| Crystal | Space group | Case | Functional | Result |
|---|---|---|---|---|
| CuMgLaP2 | P3m1 | evaluated at temperature T = 300 K | r2SCAN | median group velocity v_g of the heat carriers in the direction of maximum thermal conductivity 1.8 km/s; median lifetime of phonons carrying heat along the best-conducting direction 4.3 ps |
| SnIn2CaO6 | R3 | - | r2SCAN | average on-site force constant of Ca 157 N/m; average on-site force constant of In 254 N/m; average on-site force constant of Sn 402 N/m; average on-site force constant of O 189 N/m |
| Mg2ZnTeO6 | R3 | - | r2SCAN | electronic part of the relative permittivity (ε_el) 3.60; ionic dielectric constant 8.00; optical index n 1.90; refractive index anisotropy (Δn) 0.000; normal-incidence reflectance below the band gap 0.096; electronic contribution to the polarizability 11.8 Å³ per formula unit |
| SrCaMgAs2 | Cmc21 | - | r2SCAN | refractive index for light polarized along the a axis 2.786; refractive index for polarisation parallel to the b-axis 2.771; refractive index for polarisation parallel to the c-axis 2.782 |